Calculated properties

With DFT (r2SCAN), we obtain for RuOsGa2Al2 [P4mm, No. 99] a calculated density of 9.66 g/cm^3, an E_hull (compound itself excluded from the hull) of 53 meV per atom, an atomisation energy per atom of 5.03 eV/atom and a total density of states (TDOS) at EF of 0.02 per eV per atom. With DFT (r2SCAN), we obtain for Hf3Ti2SnB8 [P-6m2, No. 187] a modulus of rigidity (G) of 186 GPa and a modulus of elasticity in tension of 434 GPa. Calculations on CuTeCl5 [P4/n, No. 85] with AMSET without the carriers' screening of phonons (r2SCAN's bands fitted to HSE06's, with spin-orbit coupling) yield a POP share of the total electron scattering rate at 300 K (pure crystal) of 95 %, an AMSET peak σS² along the most favourable axis divided by σS² along the least favourable axis at equal n-type doping and 300 K of 81.4, a maximum n-type power factor along the best axis at 300 K (AMSET) of 15.0 μW/(cm K²), an electrical conductivity at an electron concentration of 10¹⁹ cm⁻³ and 300 K (AMSET) of 18 S/cm and an electron mobility at n = 10¹⁹ cm⁻³ and 300 K (AMSET) of 11 cm²/Vs. With DFT (r2SCAN), we obtain for Cu3In [P63/mmc, No. 194] a direction-averaged CLTE at 300 K (full QHA with r2SCAN) of 21.2 ppm/°C and an absolute ratio of negative- to positive-Grüneisen mode contributions to thermal expansion at 300 K, calculated with r²SCAN of 0.00 %. Calculations on Tl2CdSiS4 [I-42m, No. 121] with self-consistent phonons (a learned potential corrected by r2SCAN+rVV10, on DFT's structure as the potential relaxed it when warm) yield an onset temperature of phonon stability (SCPH, ML potential corrected to r²SCAN) of 0.0 K, a SCPH anharmonicity σ at T = 300 K excluding zero-point fluctuations (interatomic potential corrected to the r2SCAN level) of 0.25, a SCPH static frequency of the lowest cell-doubling phonon at 300 K with an r2SCAN-corrected MLIP of 10 1/cm, a static frequency of the lowest Γ-point optical phonon at 300 K from SCPH with an r2SCAN-corrected potential of 23 1/cm, a static ω of the lowest optical phonon at Γ (if polar, T = 300 K, SCPH, r²SCAN-corrected ML potential) of 23 1/cm and a static frequency of the softest supercell mode at 300 K from SCPH with an r2SCAN-corrected MLIP of 10 1/cm. With r2SCAN+U, we obtain for ordered W0.5Mo0.5BO3 [R-3, No. 148] (temperature: 300, grain: 20) (remark: without scattering by spins) a phonon thermal conductivity κph in the direction where it is highest, from the Boltzmann equation with r2SCAN+U at 300 K of 31.89 W/(m K), an average κL at 300 K without isotope scattering (r2SCAN+U, phonon BTE) of 30.84 W/(m K), a BTE-calculated LTC along the a axis at 300 K using r2SCAN+U of 31.89 W/(m K), a lattice thermal conductivity along the b axis at 300 K (BTE, r2SCAN+U) of 31.89 W/(m K) and a κph ∥ c (300 K, BTE, r2SCAN with Hubbard U) of 25.39 W/(m K). Calculations on HfIr3B [Pm-3m, No. 221] with DFT (r2SCAN) yield a calculated density of 17.97 g/cm^3, an E_hull (compound itself excluded from the hull) of 209 meV per atom, an atomisation energy per atom of 7.42 eV/atom and a total density of states (TDOS) at EF of 0.07 per eV per atom. Calculations on Bi4Ta6Nb12O13 [P4/mmm] with DFT (r2SCAN) yield a ΔHf of -1.59 eV/atom.